First-principles data

monoclinic CdPb5Se6 (C2/m, no. 12) | LDA (remark: doubtful: it includes the strain energy of another functional's geometry) | formation energy per atom: -0.49 eV/atom
trigonal W2HfO8 (P-3m1, no. 164) | N12 (remark: doubtful: it includes the strain energy of another functional's geometry) | formation energy per atom: -2.47 eV/atom
monoclinic Ga2In3P2As3 (C2, no. 5) | TASK | harmonic mean of the directional hole effective masses: 0.163 mₑ
monoclinic ordered InSe0.25S0.75 (Cm, no. 8), -1% biaxial strain in the (100) plane | HSE06+D3(BJ) (remark: without LO-TO splitting) | highest phonon wavenumber at q = 0 (without LO–TO splitting): 328 cm-1
LaCo2Si (R-3m) | rVV10 | formation energy per atom: -0.44 eV/atom
orthorhombic LiNa3K2Cs2Te4 (Fmm2, no. 42) | r2SCAN | harmonic mean of the directional hole effective masses: 1.008 mₑ | highest phonon frequency at q = 0 for the cell used in the calculation: 240.2 cm-1 | E_mix (ref. CsKNa2Te2 and CsKLi2Te2, both P4mm): 8.368 meV atom⁻¹
tetragonal VSrNO2 (P4mm, no. 99), on the lattice of SrNbNO2 | r2SCAN | highest phonon frequency at q = 0 for the cell used in the calculation: 1033 cm-1
tetragonal GaHf4Si (I422, no. 97) | BEEF-vdW | average volume per atom: 19.3 A^3/atom